Calculated properties

KGdHgS3 (Cmcm) by r2SCAN+rVV10 → nearest neighbours (Hg–S) 2.46 Å, nearest neighbours (Gd–S) 2.80 Å, nearest neighbours (K–S) 3.18 Å
Ti3Mn8Ga (Cm) by r2SCAN meta-GGA → nearest neighbours (Mn–Mn) 2.37 Å, nearest neighbours (Ti–Mn) 2.77 Å, nearest neighbours (Mn–Ga) 2.80 Å
Fe₆Ge₂N (P4/mmm, tetragonal) by r2SCAN meta-GGA → nearest neighbours (Fe–N) 1.91 Å, nearest neighbours (Fe–Fe) 2.51 Å, nearest neighbours (Fe–Ge) 2.57 Å
Ca2LaIn9 (P4/mmm) by r2SCAN meta-GGA → nearest neighbours (In–In) 3.28 Å, nearest neighbours (Ca–In) 3.30 Å, nearest neighbours (La–In) 3.33 Å